We ran r²SCAN on the F_O defect in a-In-Ga-O (In/Ga = 3/1) (at an O site originally bonded to Ga at 1.84 Å, Ga at 1.98 Å, In at 2.24 Å, In at 2.43 Å, Fermi level at the conduction band minimum, against ½F2 and ½O2) (remark: a learned potential made the glass; not checked against measurements; one site in one model; in a larger cell the conduction band may take its electrons) and found that its formation energy (charge -1) is 1.92 eV.